Computed values

## one Sn atom filling a single Si vacancy 5.0 Å beneath the Ni/Si-terminated (010) facet of NiSi, b < a < c setting
r²SCAN+rVV10 on rescaled rev-vdW-DF2 geometries results
remark: the same calculation in rev-vdW-DF2 missed its lab check on pure metals
impurity formation energy E_form for Sn in place of Si, relative to the elemental solids α-Sn and Si: 1.41 eV

## Pd₂Si (palladium silicide) [No. 189], tin diffusing by the vacancy mechanism, replacing palladium, with a palladium-site vacancy as its partner
r²SCAN results
remark: not checked against measurements; the host rearranges differently round the pair and the lone vacancy
binding energy of the solute–vacancy pair (positive values mean binding): 0.34 eV

## gaseous TiCl2(OtBu), name: (tert-butoxo)dichlorotitanium
binary-encounter-Bethe (BEB) theory on G0W0 levels//ωB97X-D3(BJ) results
remark: not checked against measurements
Maxwellian EII rate coefficient at kT_e = 2 eV: 4.2e-16 m³/s
Maxwellian EII rate coefficient at kT_e = 3 eV: 4e-15 m³/s
Maxwellian EII rate coefficient at kT_e = 5 eV: 2.9e-14 m³/s
Maxwellian EII rate coefficient at kT_e = 10 eV: 1.6e-13 m³/s

## 4H-silicon carbide, aluminum substituting for silicon neighboring beryllium substituting for silicon, 4H polytype, charge 0, spin 1/2, on the hexagonal site of Si and the quasi-cubic site of Si, about Cs symmetry, nucleus: C with 1 Be at 1.80 Å and 3 Si at 1.87 to 1.89 Å, 3.16 Å from the atom with the most spin
DD-PBE0 on HSE06 geometries results
remark: the ground state is unsure; may be spin-contaminated
atomic spin population (Voronoi partitioning): 0.065 electrons